Calculated properties

- interstitial O2 in a-InGaZnO4 (cooling rate 3 K/ps), charge -1, as a superoxide ion, with O bonded to Zn at 2.33 Å, and O bonded to Ga at 2.10 Å, Zn at 2.27 Å: r2SCAN meta-GGA (remark: a learned potential made the glass) O–O bond length 1.330 Å, harmonic wavenumber of the highest localised defect vibration (host immobilised) 1148 cm-1, average partial charge of that oxygen from Bader analysis -0.41 e
- hexagonal Ru in P63/mmc, hop of a single Cu impurity into an adjacent Ru vacancy, jump vector (0.33, 0.67, 0.5) in fractional coordinates, jump length 2.64 Å: DFT (PBEsol) (remark: not checked against measurements) saddle-point energy relative to the initial state 1.33 eV